{"compound": "ZnAgCuSiSTe3", "space_group": "P1", "method": "LAK", "remark": "doubtful", "electron band mass [m_e]": 0.15}
{"compound": "BaCaAuAs", "space_group": "F-43m", "method": "PBEsol+D3", "directionally averaged hole effective mass (harmonic mean) [m_e]": 0.261}
{"compound": "ZnCaGe", "space_group": "P6_3mc", "system": "0.5 GPa", "method": "DFT-LDA", "remark": "without LO-TO splitting", "highest Γ-point phonon frequency [cm-1]": 253}
{"compound": "TiKO3", "space_group": "C2/m", "system": "lattice parameters set to KHfO3 values", "method": "hybrid DFT (HSE06)", "calculated minimum direct energy gap [eV]": 3.175}
{"compound": "AlInPt2Zn4", "space_group": "P-6m2", "method": "PET-OMAD-S (machine-learned potential)", "C44 [GPa]": 18.21, "Poisson's ratio (Hill)": 0.391, "polycrystalline P-wave velocity [km s⁻¹]": 3.985, "aggregate shear-wave velocity VS [km s⁻¹]": 1.688, "Debye characteristic temperature from elastic data [K]": 224.2}
{"compound": "Al2GaTi", "space_group": "I4/mmm", "system": "lattice parameters set to ZrGaAl2 values", "method": "DFT (PBEsol)", "product of resistivity and electron mean free path in the ab plane [10⁻¹⁶ Ω m²]": 14.49, "ρλ product along [001] [10⁻¹⁶ Ω m²]": 17.30}
{"compound": "Pt3SnZrSe10", "space_group": "P3m1", "system": "6 GPa", "method": "r²SCAN+D3(BJ)", "unit-cell parameter a [angstrom]": 3.709, "lattice parameter c [angstrom]": 25.70, "theoretical density [g/cm^3]": 8.597, "mean distance to the closest neighbouring atom [angstrom]": 2.558, "shortest center-to-vertex distance in the Sn coordination polyhedron [angstrom]": 2.655, "distance from Sn to its farthest first-shell neighbor [angstrom]": 2.670}
{"compound": "AgRbSe", "space_group": "P4/nmm", "method": "SG4", "remark": "without LO-TO splitting", "highest Γ-point phonon frequency [cm-1]": 137}